1. Cu2 S2 Se2 W1, nanosheet, +0.8% biaxial strain in its plane: PW91 (remark: doubtful) E_vac − E_VBM 5.52 eV
2. ordered Mg0.5Cd0.5Se (space group I-42d, #122): HSE06@PBE calculated minimum vertical band gap 2.444 eV
3. Al1 B1 N2 (space group Amm2, #38), at 2 GPa: rev-vdW-DF2 mh* (harmonic average over directions) 1.134 m_e
4. Pt1 S7 Se1 Sn3 (space group R3m, #160), +1% uniaxial strain along [0001]: DFT-PBEsol calculated minimum vertical band gap 0.760 eV
5. Ga3 Li1 (space group Pm-3m, #221), on the lattice of LuGa3: DFT-PBEsol isotropic Poisson ratio (VRH) 0.312, transverse sound velocity vt of the polycrystalline aggregate 1.708 km/s, Debye characteristic temperature from elastic data 217.9 K
6. AlGaO3 (space group R32): SevenNet-l3i5 (machine-learned potential) atomic volume 9.4 A^3/atom
7. Hg4 S1 Se1 Te2 (space group Pm, #6), at 1.5 GPa: MACE-MPA-0 (machine-learned potential) atomic volume 31.8 A^3/atom
8. Sb2 Sn1 Te4, nanosheet, -1.5% biaxial strain in its plane: HSE06@PBE calculated minimum vertical band gap 0.949 eV
9. Pt2Ru2GeSi3 (space group Pm), +3% biaxial strain in the (001) plane: DFT (r2SCAN) calculated VBM–CBM gap 0.00 eV
10. Hf1 Mg2 O6 Sn1 (space group P4/mmm, #123): DFT-PBE formation energy from the elements -2.07 eV per atom
11. As2 Ga2 Sr1 (space group P21/c, #14): DFT-PBEsol electron effective mass 0.31 m_e
12. HfNbTi2O8 (space group Pmmm), at 8 GPa: DFT (r2SCAN) atomic volume 10.9 A^3/atom